compound & case & functional & remark & optical (vertical) defect level for charge +2 → +1, referenced to the valence band edge of GaN [eV] & structural relaxation energy after vertical charging, q = +2 to q = +1 [eV] & optical (vertical) defect level for charge +1 → +2, referenced to the valence band edge of GaN [eV] & structural relaxation energy after vertical charging, q = +1 to q = +2 [eV] & mass-weighted displacement ΔQ between charge states +2 and +1 [amu^½ Å] \\
\hline
N-vacancy defect near the interface between Al$_2$O$_3$ and GaN(0001) & 6.2 Å deep in GaN from interface 2, the N-polar (000$\bar{1}$) face of GaN in contact with Al$_2$O$_3$, 4-fold Ga coordinated & HSE06 & one site in one model; a metastable level; this method missed its lab check & 1.30 & 0.95 & -0.49 & 0.84 & 3.6 \\